First-principles data

RPBE//rev-vdW-DF2 run on the reaction Mo(CO)6* + O* → Mo(CO)5* + CO2* on Mo(321) precovered with 10.8 O per nm², 1.67 nm² cell (remark: the barrier may be too high, as the path starts above the reactants' lowest state; it binds differently on the clean surface; the clean surface's cell may differ in width) finished: coverage-induced shift of the transition-state energy from its clean-surface value, both relative to the gas phase = 6.11 eV
HSE06 at r2SCAN's lattice run on β-Ga2O3 (space group C2/m), Be on Ga's site next to F on O's site, charge 0, at a 4-fold site of Ga and a 3-fold site of O, Cs symmetry finished: average Be–O bond length over 3 bonds to the defect Be = 1.588 Å, average F–Ga bond length over 2 bonds to the defect F = 2.021 Å
rev-vdW-DF2 run on the reaction Al(iPr-amd)Cl* → Al(iPr-amd)* + Cl* on Al/Cu-terminated θ-CuAl2(101), iPr-amd: N,N'-diisopropylacetamidinate finished: Al–Cl distance in the transition state, breaking bond = 3.11 Å, abs(ν_imag) at the TS, rigid slab = 59 cm⁻¹, net QTAIM charge on the adsorbate in the transition state = 0.16 e, zero-point energy contribution to the forward activation barrier = 0.00 eV
TASK run on missing W atom near the interface between an amorphous Al2O3 overlayer and monolayer WSe2, 3.2 Å into the 2D WSe2 monolayer from interface 2, 6 Se nearest neighbours (remark: one site in one model; one charge is only metastable; includes a wider rearrangement of the stack; the carrier is trapped on other atoms nearby; not converged with the cell's size; a broken-symmetry spin state; the same calculation in HSE06 missed its lab check) finished: ε(-3/-4) − E_VBM (monolayer WSe2) = 2.09 eV
DFT-HSE06 run on Zn3MgSe4 (space group P-43m), K-on-Mg substitution, atomically ordered alloy, each species in equilibrium with its pure elemental phase (remark: not checked against measurements) finished: energy of defect formation with the Fermi level at the gap centre = 2.64 eV, defect charge state q (EF at midgap) = -1 e, defect formation energy of the +1 charge state for EF at the valence band edge = 2.67 eV, defect formation energy of the -1 charge state for EF at the valence band edge = 3.96 eV
DFT-r2SCAN run on AlAs (space group F-43m), O_As substitutional defect at a 90° Shockley partial with As core, Burgers vector 1/6⟨112⟩, line along ⟨110⟩, glide plane (111), core structure: glide set, with the double-period reconstruction, one defect per 16.1 Å of line finished: nearest-neighbour distance of O in the bulk, charge state +1 = 1.93 Å, q_Löwdin(O), bulk, defect charge +1 = -0.80 e
rev-vdW-DF2 run on Ru(MeCp)2 adsorbed on Ru(0001) precovered with 7.5 O per nm², 1.59 nm² cell finished: closest C(ads)–Ru(surf) contact = 2.30 Å, closest H(ads)–Ru(surf) contact = 1.94 Å, maximum Ru-C bond length within the adsorbate = 2.22 Å, d_max(C-C) within the adsorbate = 1.50 Å, d_C–H of the adsorbed species = 1.16 Å
DD-RSH-CAM run on rhombohedral TiBaO3, Mn-on-Ti substitution (remark: the carriers may be the host's own; a charge may not be stable; a further charge may be stable; this method missed its lab check) finished: lowest value of q among the stable charge states = -3 e
r2SCAN+rVV10//rev-vdW-DF2 run on Si2H6* dissociation to SiH3SiH2* + H* on the (100) face of Ni-terminated δ-Ni2Si, axes chosen so that b < a < c, carrying 5.7 Cl per nm², supercell area of 1.05 nm² (remark: the same calculation in rev-vdW-DF2 missed its lab check on clean surfaces' barriers; the barrier may be too high, as the path starts above the reactants' lowest state; the saddle has no imaginary mode on a rigid slab) finished: TS energy vs. gas-phase reactant = -1.48 eV, coverage-induced shift of the transition-state energy from its clean-surface value, both relative to the gas phase = 1.96 eV
LAK on r2SCAN geometries run on glassy In2O3, In atom (bonded to 7 O; to 6 O without the defect; 2.66 Å from the defect) at interstitial H (charge +1; as a hydroxyl; nearest metals In at 2.4 Å, In at 2.7 Å, In at 2.7 Å, In at 2.8 Å and In at 2.8 Å) (remark: such values missed their lab check, which had only other elements; a learned potential made the glass) finished: ¹¹⁵In quadrupolar coupling constant C_Q = 232 MHz
transition-state theory on r2SCAN+rVV10 run on hydroxylated monoclinic HfO2(-111), with 2.3 terminal OH and 2.3 bridging OH per nm², reaction O-H* + SiBr4 → O-SiBr3* + HBr (first ligand exchange), cell area 1.31 nm² (remark: this method missed its lab check on barriers; a higher saddle may lie on the way; a lower path may exist) finished: log10 reaction rate (s⁻¹ per free site, from the gas, 1 Torr, 400 °C) = 2.2, log10 of the rate constant (s⁻¹) for reaction from the adsorbed state at 100 °C = -5.1, log10 of the rate constant (s⁻¹) for reaction from the adsorbed state at 200 °C = -1.2, log10 of the rate constant (s⁻¹) for reaction from the adsorbed state at 300 °C = 1.4, log10 of the rate constant (s⁻¹) for reaction from the adsorbed state at 400 °C = 3.2
RPBE ΔSCF on r2SCAN+rVV10 geometries run on clean C54-TiSi2(001), Cl atom (in CH3AlCl2; bonded to Al, and to Ti of the surface; one of 2 alike) of reacted AlMeCl2 (inserted into a surface bond), areal coverage of 0.64 per square nanometer (remark: not checked against measurements; the thin slab distorts; the surface is metastable, as it has a lower form; other products may be lower) finished: core-level Cl 2p3/2 binding-energy shift (relative to Cl bonded to Al in gaseous AlMeCl2, after adding the adsorbate-free surface's work function) = -2.99 eV